DFT results

formula, system, theory, remark, result
a-SiO₂ with a surface OH coverage of 4.1 per nm², "reaction [C6H4N3]* + HfCl4 → Cl* + [C6H4N3]HfCl3 at a full inhibitor layer of benzotriazole (bound by benzotriazole + OH* → C6H4N3* + H2O; 2.1 per nm²), less one molecule per cell,, cell footprint 1.45 nm²", HSE06-D3(BJ)//r2SCAN+rVV10, not checked against measurements; an unconfirmed saddle; one patch of a glass that a learned potential made; the reference layer relaxed to a lower form; the slab has a lower form, "transition-state level, with the zero of energy at the separated reactants 0.19 eV; activation barrier relative to the adsorbed state 1.61 eV"
O adatom on Ru(0001) precovered with 5.9 N atoms per nm², 1.02 nm² of surface per periodic cell, rev-vdW-DF2, -, net Bader charge of the adsorbate -0.78 e; ΔWF on adsorption 0.18 eV; maximum harmonic vibrational wavenumber of the adsorbate 510 cm-1
otherwise clean Si(001)-2×1, "band of the Ge-H stretch of GeH bonded to three Si (one mode per cell) at the reacting site before the step H* + H* → H2(g) (at neighbouring atoms of two dimers in one row (Si-H and Ge-H)), 2.4 nm² cell", rev-vdW-DF2, not checked against measurements, absolute IR intensity A per cell (E-field perpendicular to the surface) 22 km/mol
amorphous HfO2 with 6.7 OH per nm², "reaction O-H* + HfCp(NMe2)3 → O-Hf(C5H5)(NMe2)2* + HNMe2 (HfCp(NMe2)3 = (cyclopentadienyl)tris(dimethylamido)hafnium) at a full inhibitor layer of acetylacetone (enol) (bound by Hacac + OH* → C5H7O2* + H2O; 3.3 per nm²), 1.19 nm² cell, gas at 10 Pa", transition-state theory on optB88-vdW//r2SCAN+rVV10, "not checked against measurements; a higher saddle may lie on the way; a surface atom is drawn up, over an unknown barrier; an unconfirmed saddle; one patch of a glass that a learned potential made; with estimated vibrations", "k_B T² d ln k/dT for the reaction from the adsorbed state at 250 °C 2.09 eV; log10 of the surface reaction rate constant relative to the adsorbed state, k in s⁻¹, T = 250 °C -12.0; log10 of the backward rate constant (s⁻¹) at 250 °C 5.5; log10 of the reaction probability at 250 °C -22.6"
InGaZnO₄ with an amorphous structure, "O atom (neighbours Zn at 1.94 Å (which has 5 O), Zn at 1.95 Å (4 O), In at 2.08 Å (4 O); 3.11 Å from the defect) at an O vacancy holding one H (charge 0; as H on metal; the missing O was bonded to 1 In, 1 Ga and 1 Zn; nearest metals Ga at 1.8 Å, In at 2.0 Å, Zn at 2.5 Å, Zn at 2.8 Å and Ga at 3.6 Å)", r²SCAN, not checked against measurements; a learned potential made the glass; it may ionize in a larger cell; this form is never the stable one in HSE06, ¹⁷O isotropic hfcc -65.0 MHz; principal ¹⁷O hyperfine coupling constant of smallest magnitude -48.0 MHz; oxygen-17 principal hyperfine parameter A of intermediate magnitude -48.0 MHz; principal value of A(¹⁷O) with the largest magnitude -100 MHz
CuAu-I ordered InGaAs₂, "Si hopping between interstitial positions, an ordered alloy, path: the lowest for long-range travel within one plane, charge +2", GGA-PBEsol, not checked against measurements, migration energy ΔE_m 1.05 eV
reaction Al(acac)(CH3)* → Al(acac)* + CH3* on Al-terminated RuAl(100), acac: acetylacetonate, harmonic transition-state theory on RPBE//rev-vdW-DF2, -, "log10 of the forward rate constant in s⁻¹ at 200 °C -5.6; log10 of the forward rate constant in s⁻¹ at 300 °C -2.4; log10 of the forward rate constant in s⁻¹ at 400 °C -0.1; 300 °C reverse rate constant per site at unit coverages, log10(k/s⁻¹) 3.3"
atomic O adsorbed on Co/Si-terminated CoSi2(110), -, r2SCAN+rVV10//rev-vdW-DF2, the same calculation in rev-vdW-DF2 missed its lab check, formation energy with H₂O(g) and H₂(g) as reference states -1.37 eV